Calculated properties

When orthorhombic Ag1 Ca1 La1 Se2 Te1 in Cmcm is calculated with r²SCAN+rVV10 shifted to the HSE06 gap, the RI at 589 nm (along a) is 2.96, the nb(589 nm) is 2.99 and the index of refraction along c at a wavelength of 589 nm is 2.93.
We ran r²SCAN+rVV10 on monoclinic C9H5BrO2 in P2_1 and found that its incompressibility is 14 GPa.
We ran DFT (r2SCAN) on monoclinic Ag1 Ga3 Zn4 in C2/m and found that its imaginary part of the interband dielectric function at 3 eV is 11 and its imaginary part of the interband dielectric function at 5 eV is 2.4.
When orthorhombic Co1 N1 V3 in Cmcm is calculated with DFT (r2SCAN), the G is 111 GPa, the Young's modulus is 288 GPa, the Poisson's ratio is 0.30, the crystal density is 6.78 g/cm³, the bulk modulus under hydrostatic loading is 237 GPa and the universal anisotropy index A^U is 0.25.